First-principles data

* ScCl₃* + AlCl₂* -> AlCl₃* + ScCl₂* on Al/Sc-terminated Al₃Sc (111): rev-vdW-DF2 (remark: the barrier may be too low, as DFT didn't follow the whole path) TS Sc···Cl distance (bond cleavage) 2.95 angstrom, d(Cl–Al) at the transition state for the incipient bond 2.48 angstrom, magnitude of the imaginary frequency at the transition state in the rigid-slab approximation 54 cm^-1, Q$_{ads}$^TS (Bader, net) -1.01 e, ΔE$_{ZPE}$‡ for the forward reaction -0.01 eV